DFT results

In the lab, CoPt3 (Pm-3m) shows an ordered moment of 1.64 μB (L1_2 ordered, for Co, bulk, chemically ordered, polarized neutron scattering). At the r2SCAN+SOC level, L12-ordered CoPt3 shows a near-Fermi-level density of states (DOS, window half-width ≈ 0.2 eV) of 1.394 states/eV per atom, a highest spin moment of any atom of 2.207 μ_B and a magnitude of the largest atomic orbital magnetic moment of 0.083 μ_B. At the HSEsol level, ZrMg2Ga (No. 139) (in the ZrIn2Ga lattice) shows a near-Fermi-level density of states (DOS, window half-width ≈ 0.2 eV) of 0.812 states/eV per atom and an average band velocity magnitude at E_F of 3.843 10⁵ m/s. At the LAK level, CaPtPb2O6 (No. 65) (uniaxial strain ∥ [100]: +1.5%) (remark: doubtful: the average over energy may be far from the value at the Fermi level itself, and can even change the other way) shows a near-Fermi-level density of states (DOS, window half-width ≈ 0.2 eV) of 0.168 states/eV per atom. According to mBEEF, Zr2S (No. 194) has a near-Fermi-level density of states (DOS, window half-width ≈ 0.2 eV) of 0.390 states/eV per atom. At the AM05 level, fluorite-type AuIn2 (uniaxial strain ∥ [111]: +1.6%) shows a near-Fermi-level density of states (DOS, window half-width ≈ 0.2 eV) of 0.346 states/eV per atom, an average band velocity magnitude at E_F of 11.71 10⁵ m/s and an applied uniaxial stress (σ > 0 for tension) of 0.982 GPa. At the LDA level, PdTeSe (No. 31) shows a near-Fermi-level density of states (DOS, window half-width ≈ 0.2 eV) of 0.527 states/eV per atom. According to rVV10, TiVS4 (No. 10) (in the HfVS4 lattice) has a near-Fermi-level density of states (DOS, window half-width ≈ 0.2 eV) of 0.581 states/eV per atom, a near-E_F spin polarization of 88.13 % and a highest spin moment of any atom of 1.047 μ_B. At the MS2 level, CaPtSiGe2 (No. 107) shows a near-Fermi-level density of states (DOS, window half-width ≈ 0.2 eV) of 0.321 states/eV per atom. According to optB86b-vdW, Pt3Cu2 (No. 166) (at 16 GPa) has a near-Fermi-level density of states (DOS, window half-width ≈ 0.2 eV) of 0.795 states/eV per atom. According to LDA, Zr3NiO (Cmcm) (+1% biaxial strain in the (001) plane) has a near-Fermi-level density of states (DOS, window half-width ≈ 0.2 eV) of 0.723 states/eV per atom. According to optB88-vdW, GeSbTe3 (No. 160) (uniaxial [1-100] strain of -2.4%, laterally clamped) has a near-Fermi-level density of states (DOS, window half-width ≈ 0.2 eV) of 0.539 states/eV per atom, an E_strained − E_unstrained of 3.450 meV per atom and an applied uniaxial stress (σ > 0 for tension) of -1.539 GPa. According to TM, Ti2AlC (No. 166) has a near-Fermi-level density of states (DOS, window half-width ≈ 0.2 eV) of 0.353 states/eV per atom, an average band velocity magnitude at E_F of 3.928 10⁵ m/s, a directionally averaged bare plasma frequency of 3.601 eV, a free-carrier plasma energy in the ab plane of 4.191 eV, an intraband plasma frequency ω_p (E ∥ c) of 1.945 eV and a direction-averaged ρλ of 17.65 10⁻¹⁶ Ω m².